monoclinic CsAlSe2 (space group C2/c), with the lattice vectors of CsGaSe2; HSE06; electron effective mass: 0.28 mₑ
monoclinic MgCuInTe3 (space group Cm); PET-OMat-S+D3(BJ) (machine-learned potential); arithmetic mean of the Voigt and Reuss shear moduli: 15.09 GPa; Hill Young's modulus EH: 40.70 GPa; Poisson's ratio (Voigt–Reuss–Hill average): 0.348; polycrystalline longitudinal sound velocity: 3.512 km s⁻¹; vt (polycrystal): 1.694 km s⁻¹; Debye characteristic temperature from elastic data: 180.8 K
PbGeBr4 (space group C2); r²SCAN+rVV10; min. NN distance for Pb: 3.003 Å
Ti3GeO (space group Cmcm); PBEsol; D(E) averaged from about 0.2 eV below to about 0.2 eV above EF: 0.569 states/eV per atom
orthorhombic Cu2CrSiSe4 (space group Pmn21), (100) plane strained biaxially by +3.6%; PBEsol+DMFT; calculated band gap: 0.0 eV
rhombohedral CsNaInBi (space group R3m); PBEsol; electron effective mass: 0.34 mₑ
cubic W3Pt (space group Pm-3n); optB88-vdW; D(E) averaged from about 0.2 eV below to about 0.2 eV above EF: 0.922 states/eV per atom
Ba2SrCu3As3 (space group R32); HSE06 (remark: doubtful); calculated minimum direct energy gap: 0.621 eV
hexagonal ScTiCu (space group P-62m); BEEF-vdW; net spin moment: 0.2 Bohr magnetons per atom
trigonal MgZnSi2O6 (space group P3m1); r²SCAN; theoretical density: 4.243 g/cm³; average distance from each atom to its closest neighbor: 1.773 Å; unit-cell parameter a: 3.091 Å; lattice parameter c: 11.44 Å; ⟨dNN⟩ (Mg site, 6-fold coordination): 2.095 Å
orthorhombic MgB4 (space group Pnma), (100) plane strained biaxially by -1.2%; SCAN+rVV10; calculated minimum direct energy gap: 0.840 eV
orthorhombic Ti2Pd2GeSi (space group Pmc21); PBEsol; lowest q = 0 optical phonon frequency ν_opt (minus sign if imaginary): 96.84 cm-1